DFT (PBEsol) run on Si3N4 in C2/m finished: net magnetic moment μ = 0.00 μB/atom
r²SCAN+U run on Ca8Ti7H4O20 in P1 finished: net magnetic moment μ = 0.00 μB/atom
r²SCAN+rVV10 run on Mn2TaSe6 in C2/m finished: net magnetic moment μ = 0.76 μB/atom
r2SCAN meta-GGA run on Na3BeZn2P3 in Cmcm finished: net magnetic moment μ = 0.00 μB/atom
r²SCAN+rVV10 run on CCPS in P21/c (remark: the magnetic order is undecided) finished: net magnetic moment μ = 0.00 μB/atom
r²SCAN+rVV10 run on indium(I) chloride in Pa-3 finished: net magnetic moment μ = 0.00 μB/atom
HSE06 hybrid DFT run on La6Sc4Al5SiO23N in C2 finished: net magnetic moment μ = 0.00 μB/atom
r2SCAN meta-GGA run on Ca3Si8H in R-3m finished: net magnetic moment μ = 0.00 μB/atom